DFT results

| compound | space group | system | functional | remark | result |
|---|---|---|---|---|---|
| splitting of adsorbed Ta(NH3)Cl3 into adsorbed Ta(NH2)Cl3 and one hydrogen adatom on the nitrogen-terminated (10-11) plane of epsilon-phase TaN | - | - | rev-vdW-DF2 | this method missed its lab check; further bonds break past the saddle | forward barrier E_a,fwd, referenced to the adsorbed reactant 0.66 eV |
| amorphous InGaZnO4 | - | Zn atom (bonded to 5 O at 1.97 to 2.29 Å), defect-free, quenched sample 4 | DFT-r2SCAN | such values missed their lab check; a learned potential made the glass | ⁶⁷Zn quadrupole coupling C_Q (eQV_zz/h) -23.8 MHz; asymmetry parameter η of the electric field gradient tensor 0.51 |
| wz-AlN:Li,Hf with 8.33% Li and 16.7% Hf as percentages of all cation sites | - | stress-free, one quasi-random Al36Hf8Li4N48 cell | DFT-r2SCAN | the same calculation in r2SCAN+rVV10 missed its lab check | ε∞ (E ⊥ c) 4.74; high-frequency dielectric constant parallel to the c axis 4.97 |
| cubic aluminum antimonide | - | P(Al) defect, neutral | HSE06 (partly with r2SCAN force constants) + T-matrix and Boltzmann transport | the same calculation in r2SCAN missed its lab check; from a small supercell, whose images affect the defect strongly | lattice heat conductivity for 1 × 10¹⁷ defects per cubic centimetre at 300 K 68.0 W/mK; lattice thermal conductivity (LTC) with 1 × 10^18 defects/cm^3 at T = 300 K 63.7 W/mK; κ_L at 300 K with 1 × 10¹⁹ defects/cm³ 45.7 W/mK; lattice thermal conductivity at 300 K for a defect concentration of 1 × 10²⁰ cm⁻³ 18.4 W/mK; phonon thermal conductivity at 300 K and a defect density of 1 × 10²¹ cm⁻³ 4.95 W/mK |
| a-HfO2-coated a-InGaZnO4 | - | Ga atom (bonded to 3 O at 1.87 to 1.94 Å and 1 In at 2.70 Å; 1.7 Å from the defect's centre; 6.8 Å into the amorphous InGaZnO4 from the interface) at an O vacancy (charge 0; 5.2 Å into the amorphous InGaZnO4 from the interface) in a stack | DFT-HSE06 | one small model of the interface | ground-state Ga partial charge from intrinsic atomic orbitals 0.74 e |
| nitrogen-doped 4H-SiC (P6_3mc) containing 1.0×10²¹ cm⁻³ of substitutional N_Si (2.08% of that sublattice) | - | periodic array of neutral dopants, site beside 4 C (hexagonal), at the undoped r2SCAN lattice, site symmetry 3m, no spin-orbit coupling | TASK on r2SCAN geometries | not checked against measurements; another form is close in energy, and other methods may prefer it | computed mean energy of the lowest minority-spin impurity band in the gap (above the valence band edge) 0.28 eV; computed bottom of the lowest minority-spin impurity band in the gap (above the valence band edge) 0.10 eV; computed top of the lowest minority-spin impurity band in the gap (above the valence band edge) 0.50 eV; occupancy f of the lowest minority-spin impurity band (IB) in the gap 100 %; share on N of the lowest minority-spin impurity band in the gap 20 %; neighbor-atom character around N of the lowest in-gap impurity band in the minority-spin channel 27 % |
| gaseous Mo(CO)2(PH3)⁺ | - | doublet, cation of: dicarbonyl(phosphine)molybdenum | ωB97X-D3(BJ) | a ground state's spin is unsure | zero-point vibrational energy 1.211 eV |
| rutile TiO2 with 2 Ga for Ti and 1 O vacancy in 8 formula units | - | lowest arrangement found, (001) film at -2% biaxial strain, space group Cm, the ideal rutile cell's axes a ≤ b, single domain at 0 K and fixed strain | r2SCAN+rVV10 with PBEsol's Born charges and ε∞ | this method missed its lab check; functionals disagree on whether it's polar; undoped rutile TiO2 comes out much too soft | minimum eigenvalue of the total (electronic + ionic) dielectric tensor 52.8; intermediate principal static relative permittivity 74.9; maximum principal static relative permittivity 197 |
| wurtzite aluminum nitride | - | O(i) defect, charge -2, C3v symmetry, further mode above the host's phonon bands: the 2nd highest of 3, largest on an N with 4 Al as neighbours | DFT-r2SCAN | - | ω_harm 935 cm-1 |
| single Co atom on free-standing ML 1T-PtSe2 with a top-bottom Se vacancy pair at the shortest possible separation | - | at the transition state for passing through | r2SCAN+rVV10 | - | deformation energy, E_def, of the 2D sheet 0.72 eV |
| step HCl* + O* → OH* + Cl* on the (111) facet of Cu | - | - | RPBE//rev-vdW-DF2 | - | reaction barrier referenced to the separately adsorbed reactants 0.12 eV |
| reaction [FeF2(H2O)4]⁺(aq) ⇌ [FeF2(OH)(H2O)3](aq) + H⁺(aq) | - | - | ωB97M-V/C-PCM//B3LYP-D4 with no outer waters and a literature proton hydration energy | the same calculation in ωB97M-V/SMD missed its lab check | ionisation constant pKa at 25 °C -0.5 |
| substitutional S on the Sc site at the Σ5 (210)[001] symmetric tilt grain boundary in L1₂-ordered Al3Sc | - | substituting on the most compressed Sc site, one solute atom per 1.12 nm² | DFT-r2SCAN | not checked against measurements; the solute relaxes over 1 Å off that site | segregation energy E_seg (zero: solute substituting in bulk Al3Sc, negative: bound) -1.31 eV |
| 3C-SiC | F-43m | Li on Si's site, neutral, 3 unpaired electrons | DFT-HSE06 | from a small supercell, whose images affect the defect strongly | minimum lithium–carbon separation r_min 2.07 angstrom; Li–C stretching force constant for the nearest C atom 3.4 eV/Å²; 2nd to 4th shortest Li–C interatomic distance 2.08 angstrom; Li–C stretching force constant for the 2nd to 4th nearest C atoms 2.9 eV/Å² |
| zincblende indium phosphide | - | As(In) defect, charge 0, atom: P with 1 As at 2.51 Å and 3 In at 2.57 Å, 2.5 Å from the defect | HSE06 ΔSCF on r2SCAN geometries | such values missed their lab check, which had only other elements; one k-point can split like atoms by about 0.3 eV | E_B(P 2p) − E_B(P 2p, perfect crystal) 0.00 eV |
| a-In-Si-O with an In:Si atomic ratio of 5:1 | - | - | TASK | a learned potential made the glass; not checked against measurements | average effective electron mass 0.298 mₑ |
| an isolated pair of neutral Fe and Sb atoms | - | lowest electronic state found, relative to the separate atoms | scalar-relativistic Hartree-Fock | not checked against measurements | interaction potential at an internuclear distance of 2.2 Å 1.545 eV |
| the reaction Ti(CH3CH(CH3)O)4(g) + 5 AlH3(N(CH3)3)(g) → TiAl(s) + 4 AlH2(CH3CH(CH3)O)(g) + 5 N(CH3)3(g) + 7/2 H2(g) | - | - | rev-vdW-DF2 | this method missed its lab check, putting depositions too far uphill | ZPE-uncorrected reaction energy (electronic energies only) 3.83 eV; free energy of reaction, ΔG_r, at 200 °C and a partial pressure of 1 bar for each gas -1.09 eV; free energy of reaction, ΔG_r, at 300 °C and a partial pressure of 1 bar for each gas -2.01 eV; free energy of reaction, ΔG_r, at 400 °C and a partial pressure of 1 bar for each gas -2.94 eV |
| amorphous Si3N4 with 4.3 NH2 and 4.3 NH per nm² | - | reaction Mo(CO)6 → MoC6O6(NH2)* (in which the surface's Si-N bond parts, with what it took from the surface in brackets) at a full inhibitor layer of pivalic acid (bound by tBuCOOH + NH2* → C5H9O2* + NH3; 3.4 per nm²), 1.16 nm² cell, gas at 10 Pa | transition-state theory on HSE06-D3(BJ)//r2SCAN+rVV10 | not checked against measurements; from a constrained structure, not a true saddle; its edge-sharing tetrahedra may be unusually reactive; one patch of a glass that a learned potential made; the slab has a lower form; with estimated vibrations | log10(k/s⁻¹) from the adsorbed state at 250 °C -37.9 |
| elementary step cyclo[CH(SiCl2)CHCHCHCH]_ads → Cp_ads + SiCl2_ads at the silicon-terminated Mo3Si(110) surface | - | - | harmonic transition-state theory on rev-vdW-DF2 | this method missed its lab check on barriers; the barrier may be far too high, as the path may not begin at the reactant's lowest pose | 200 °C forward rate constant, log10(k/s⁻¹) 3.1; 300 °C forward rate constant, log10(k/s⁻¹) 5.1; 400 °C forward rate constant, log10(k/s⁻¹) 6.5; base-10 logarithm of the per-site reverse rate constant in s⁻¹ at 300 °C and unit coverages 7.9 |
| a-InGaZnO (In:Ga:Zn = 1:1:4) | - | O atom (bonded to 1 In, 1 Ga and 1 Zn; 3.20 Å from the defect) at an O vacancy (charge 0; the missing O was bonded to 1 In, 1 Ga and 1 Zn; nearest metals In at 1.9 Å, Zn at 2.0 Å, Ga at 2.0 Å, Zn at 3.2 Å and Zn at 3.3 Å) | LAK on r2SCAN geometries | such values missed their lab check; a learned potential made the glass; it may ionize in a larger cell | electric quadrupole coupling constant C_Q of the O-17 nucleus 3.13 MHz |
| monoclinic hafnium oxide | P2_1/c | N(O)-H(i) complex, charge 0, on the O site with 3 Hf at 2.04 to 2.14 Å, atom: N with 1 H at 1.03 Å, 3 Hf at 2.11 to 2.19 Å and 2 O at 2.58 to 2.63 Å, part of the defect | DFT-r2SCAN | - | ground-state q_Bader(N) -1.54 e |
| gaseous TeH(CF3) | - | name: hydrido(trifluoromethyl)tellurium | ωB97M-V//ωB97X-D3(BJ) | not checked against measurements | VIE 9.37 eV; AIE 9.22 eV; electron affinity (adiabatic) 0.65 eV; E(neutral) − E(anion) at the anion's equilibrium geometry 1.92 eV |
| Zr5Sb3P | P6_3/mcm | r2SCAN structure | PBEsol + Boltzmann transport with a constant mean free path | the same calculation in r2SCAN missed its lab check | apparent Hall density at T = 295 K based on the magnitude of the average R_H 0.950 ×10²² cm⁻³; 295 K Hall mobility per nm of MFP 3.44 cm² V⁻¹ s⁻¹ |